Simulation summary

Task: estimate the r2SCAN+rVV10 result for the reaction Mg-O-H* + GaMe3 → Mg-O-GaMe2* + CH4 (next cycle's ligand exchange; following O-H* + MgCp2 → O-Mg(C5H5)* + CpH and then O-Mg(C5H5)* + H2O → O-Mg(OH)* + CpH; the grafted Mg is bonded to two O and one OH of the surface) on hydroxylated α-cristobalite SiO2(101) (single silanols, 4.9 OH/nm²) (simulation box cross-sectional area: 1.63 nm2) (remark: the starting surface has a lower form; charges from the smooth valence density).
Answer: AIM charge of the reacting O atom in the transition structure -1.39 e, AIM charge of the reacting H atom in the transition structure 0.45 e, AIM charge of the reacting Ga atom in the transition structure 1.40 e and AIM charge of the reacting C atom in the transition structure -0.38 e